DFT results

1. Nb<sub>2</sub>V<sub>2</sub>GeSi (P4mm): r²SCAN ε′(633 nm) 5.4, imaginary permittivity ε″ at 633 nm 26
2. α-yttrium: r²SCAN ε′(633 nm) 2.6, imaginary permittivity ε″ at 633 nm 20
3. Ni<sub>2</sub>PdSi<sub>2</sub> (C2/m): r²SCAN ε′(633 nm) 3.3, imaginary permittivity ε″ at 633 nm 20
4. La<sub>2</sub>Ir<sub>5</sub>Ge<sub>3</sub> (Ibam): r²SCAN ε′(633 nm) -1.2, imaginary permittivity ε″ at 633 nm 20
5. UCo<sub>2</sub>Ge<sub>2</sub> (I4/mmm): r²SCAN ε′(633 nm) 3.5, imaginary permittivity ε″ at 633 nm 16
6. HfTiPd (P4/nmm): r²SCAN ε′(633 nm) -11, imaginary permittivity ε″ at 633 nm 25
7. Nb3AlC2 (P63/mmc): r²SCAN ε′(633 nm) 1.4, imaginary permittivity ε″ at 633 nm 38
8. Mg2Rh5SnSi2 (P4/mbm): r²SCAN ε′(633 nm) -2.1, imaginary permittivity ε″ at 633 nm 16